Simulation summary

a-SiO$_2$ (4.1 OH/nm²), reaction O-H* + O-InEt2* → (O)2InEt* + C2H6 (later ligand exchange; following O-H* + InEt3 → O-InEt2* + C2H6; the grafted In is bonded to one O and one OH of the surface), lateral cell size 1.45 nm² by r2SCAN+rVV10 (remark: not checked against measurements; one patch of a glass that a learned potential made) -> reaction energy (to the separated products) 0.09 eV, reaction energy (to the separated products, at the best site found) -0.01 eV, reaction energy (to the adsorbed products, before desorption) -0.23 eV, desorption energy of the gaseous product 0.32 eV